We ran r²SCAN on TiHf$_{2}$VO$_{8}$ (C222, #21) (+2% biaxial strain in the (100) plane) and found that its total magnetic moment per atom is 0.08 μB/atom.

When CaAlF$_{5}$ (Immm, #71) is calculated with r²SCAN, the mass density is 2.876 g/cm3, the average nearest-neighbor distance is 1.854 Å, the unit-cell parameter a is 3.682 Å, the lattice parameter b is 6.408 Å, the unit-cell parameter c is 7.932 Å and the average distance from the Al site to its 6 nearest neighbors is 1.808 Å.